| Compound | Space group | Case | Method | Remark | Result | measured |
|---|---|---|---|---|---|---|
| Mg3ZnO4 | R-3m, #166 | - | GGA-PBE | - | calculated smallest valence-to-conduction band gap at the same k-point 3.374 eV | - |
| WMoS2Te2 | P-6m2, #187 | - | PBE+D3(BJ) | without LO-TO splitting | ω_max(Γ) 405 cm^-1 | - |
| CaTaFe4 | F-43m, #216 | +2% biaxial strain in the (001) plane | GGA-PBEsol | - | average volume per atom 13.8 Å^3/atom | - |
| Ba2SrHf3O9 | Pmm2, #25 | - | GGA-PBEsol | - | mass per unit volume 8.125 g/cm3; average nearest-neighbor distance 2.229 angstrom; lattice parameter along the a axis 4.140 angstrom; b-axis length 12.42 angstrom; unit-cell edge length c 4.141 angstrom; average of the 6 shortest interatomic distances from the Hf site 2.070 angstrom | - |
| CuC6 | P6/mmm | - | GGA-PBEsol | - | average volume per atom 8.6 Å^3/atom | - |
| Sr3AsBi | Pm-3m, #221 | - | GGA-PBE | - | calculated VBM–CBM gap 0.00 eV | - |
| SrV2P4O14 | P-1, #2 | +0.75% uniaxial strain along [010] | GGA-PBEsol | - | net spin moment 0.19 μB/atom | - |
| gallium phosphide | R-3m, #166 | - | GGA-PBE | doubtful | mean clamped-ion dielectric constant 12.61 | GaP (F-43m): electronic permittivity 9.11 (300 K) |